HfMnN2 [P3m1] was studied in HSE06 (remark: doubtful: a missing or small moment may come from starting with too little spin, or none), where its N(E) within ~0.2 eV of E_F equals 0.292 states/eV per atom and its average Fermi velocity equals 5.757 10⁵ m/s.